Simulation summary

r²SCAN gives a dilute Mn solute in Hf3Zn3N [Fd-3m] (remark: it replaces Zn; with a chemical potential of -0.34 eV for the replaced atom) a heat of solution with respect to the pure elemental solute of -0.16 eV.
r²SCAN gives a dilute Se solute in HfPdSb [Pnma] (remark: it replaces Sb; with a chemical potential of -0.64 eV for the replaced atom) a heat of solution with respect to the pure elemental solute of -0.19 eV.
r²SCAN+rVV10 gives a dilute Cu impurity in LaScSb [I4/mmm] (remark: it replaces Sb; with a chemical potential of -3.01 eV for the replaced atom) a heat of solution with respect to the pure elemental solute of 0.21 eV.
r²SCAN gives a dilute Ge impurity in Ni$_{2}$B [I4/mcm] (remark: it replaces Ni; with a chemical potential of -0.31 eV for the replaced atom) a heat of solution with respect to the pure elemental solute of 0.85 eV.
r²SCAN predicts that a dilute As impurity in CaRu$_{2}$Ge$_{2}$ [I4/mmm] (remark: it replaces Ge; with a chemical potential of -1.0 eV for the replaced atom) has a heat of solution with respect to the pure elemental solute of -1.59 eV.
r²SCAN gives a dilute Sc impurity in CaPtAl [Pnma] (remark: it replaces Ca; with a chemical potential of -0.67 eV for the replaced atom) a heat of solution with respect to the pure elemental solute of -0.98 eV.
r²SCAN gives a dilute Mn impurity in TiAl$_{3}$ [I4/mmm] (remark: it replaces Ti; with a chemical potential of -1.75 eV for the replaced atom) a heat of solution with respect to the pure elemental solute of -0.58 eV.
r²SCAN gives a dilute Sc impurity in YSi$_{2}$ [P6/mmm] (remark: it replaces Y; with a chemical potential of -1.93 eV for the replaced atom) a heat of solution with respect to the pure elemental solute of -1.24 eV.